When Y3SeBr4Cl3 in P3m1 is calculated with r2SCAN+rVV10 shifted to the HSE06 gap, the ordinary refractive index at 589 nm is 1.98 and the refractive index along the c axis at 589 nm is 1.91.
We ran r2SCAN shifted to the HSE06 gap on barium chlorophosphate in P6_3/m and found that its ordinary refractive index at 589 nm is 1.72 and its refractive index along the c axis at 589 nm is 1.73. Experimentally, it has a refractive index of 1.696 (alforsite, at 589 nm, in the basal plane, natural mineral, about 20% of Ba replaced by Ca and Sr) and a refractive index of 1.699 (at 589 nm, along c).